## CsMgSb [P4/nmm]
DFT (PBE) results
crystal density: 4.11 g cm⁻³
formation energy ΔEcp relative to the most competing phases: -213 meV per atom
cohesion energy: 2.23 eV/atom

## CuAu-I-type MnRh
DFT (PBE) results
crystal density: 9.82 g cm⁻³
formation energy ΔEcp relative to the most competing phases: -117 meV per atom
cohesion energy: 5.07 eV/atom
total DOS at the Fermi energy: 0.67 per eV per atom

## Ba1 P1 Ru1 [P4/nmm]
r2SCAN+rVV10 results
crystal density: 5.54 g cm⁻³
formation energy ΔEcp relative to the most competing phases: -1 meV per atom
cohesion energy: 5.13 eV/atom
total DOS at the Fermi energy: 0.59 per eV per atom

## Ac1 Ag2 K1 Te4 [I4mm]
r2SCAN+rVV10 results
crystal density: 6.80 g cm⁻³
formation energy ΔEcp relative to the most competing phases: 56 meV per atom
cohesion energy: 3.52 eV/atom
total DOS at the Fermi energy: 0.13 per eV per atom

## Ba1 S4 Sn1 Sr1 [P2_1/m]
r2SCAN+rVV10 results
crystal density: 3.99 g cm⁻³
cohesion energy: 4.52 eV/atom

## Cl2 H1 K1 [P6_3/mmc]
rev-vdW-DF2 results
crystal density: 1.57 g cm⁻³
formation energy ΔEcp relative to the most competing phases: 126 meV per atom

## Ga2 La1 Rh3 [P6/mmm]
DFT (r2SCAN) results
crystal density: 9.29 g cm⁻³
formation energy ΔEcp relative to the most competing phases: -70 meV per atom
cohesion energy: 5.19 eV/atom
total DOS at the Fermi energy: 0.53 per eV per atom

## Ni2 Os3 W1 [Pm]
DFT (PBE) results
crystal density: 17.94 g cm⁻³
formation energy ΔEcp relative to the most competing phases: 26 meV per atom
cohesion energy: 7.23 eV/atom
total DOS at the Fermi energy: 0.65 per eV per atom

## Mn1 Se2 Tl1 [C2/m]
DFT (r2SCAN) results
crystal density: 6.14 g cm⁻³
cohesion energy: 3.17 eV/atom

## Cs1 F3 Ra1 [R3c]
r2SCAN+rVV10 results
crystal density: 5.41 g cm⁻³
formation energy ΔEcp relative to the most competing phases: 84 meV per atom
cohesion energy: 4.57 eV/atom

## MoTcF7 [Cmmm]
r2SCAN+U results
crystal density: 4.25 g cm⁻³

## F11 Na1 V1 Zr2 [C2/m]
DFT (r2SCAN) results
crystal density: 3.57 g cm⁻³
formation energy ΔEcp relative to the most competing phases: -6 meV per atom
cohesion energy: 5.52 eV/atom